Simulation summary

orthorhombic Nb₂WMo₄ [Fmm2], (100) surface, 6.3 Å thick layer
functional: GGA-PBEsol
calculated electronic band gap: 0.00 eV

orthorhombic PtPdAg₁₄ [Amm2], neutral Pt antisite on the Ag site (Pt_Ag) (site 2 of 7), 32-atom supercell
functional: HSE03
density of electronic states g(E) within roughly 0.4 eV on either side of the Fermi level: 0.262 states/eV per atom

hexagonal Ti₄ZnGeC₂ [P6̄m2]
functional: GAM
remark: doubtful: it includes the strain energy of another functional's geometry
ΔE_f: -0.36 eV/atom

cubic WCr₃ [Fm3̄m], (110) surface, 10.3 Å thick layer
functional: PBEsol+DMFT
long-time d-shell moment in the paramagnet (maximum over sites): 0.513 μB
maximum short-time (τ = 0) d-shell moment: 2.204 μB
quasiparticle mass enhancement 1/Z: 1.312

orthorhombic Hf₃SiN [Cmcm]
functional: v2-sregTM
density of electronic states g(E) within roughly 0.2 eV on either side of the Fermi level: 0.390 states/eV per atom

InGa2AlP4 [P1], neutral In-on-Al antisite, 48-atom cell
functional: HSE06 hybrid DFT
calculated max. energy gap near E_F: 2.007 eV
calculated highest occupied to lowest unoccupied eigenvalue gap: 2.007 eV

orthorhombic BaSeS [Cmcm]
functional: rev-vdW-DF2
electron effective mass: 0.81 m_e

monoclinic Hf₃Zr₂S₅Se₅ [Cm]
functional: HSE06+D3(BJ)
remark: doubtful
electron effective mass: 0.55 m_e

orthorhombic YSc₂PtGa₃Ge₂ [Amm2], (010) surface, 17.8 Å thick layer
functional: r2SCAN meta-GGA
average distance from each atom to its closest neighbor: 2.660 angstrom
distance between the top and bottom atomic planes of the slab: 16.40 angstrom
shortest interatomic contact: 2.552 angstrom

Ta2VMoC2 [P3m1], Mn substituting for V, 1 in 4
functional: N12
substitutional energy: 0.87 eV

monoclinic In₂Ga₂S₃Te [Pm]
functional: HSE06 hybrid DFT
calculated max. energy gap near E_F: 1.655 eV
calculated highest occupied to lowest unoccupied eigenvalue gap: 1.655 eV

Nb3Cr3C [Fd-3m]
functional: HSE06 hybrid DFT
ΔE_f: 0.19 eV/atom

RhSb [Pnma]
functional: HSEsol
density of electronic states g(E) within roughly 0.2 eV on either side of the Fermi level: 0.299 states/eV per atom

cubic V₃Cr₅ [Im3̄m], neutral missing Cr atom (Va_Cr) (next to 2 Cr and 6 V), 32-atom supercell
functional: HSE06 hybrid DFT
density of electronic states g(E) within roughly 0.4 eV on either side of the Fermi level: 0.651 states/eV per atom

Pt [I4/mmm], Au substituting for Pt, 1 in 32
functional: r2SCAN meta-GGA
density of electronic states g(E) within roughly 0.4 eV on either side of the Fermi level: 1.040 states/eV per atom

Mn2SnS6 [C2/m], sheet, 1 layer
functional: rVV10
ionisation energy: 6.31 eV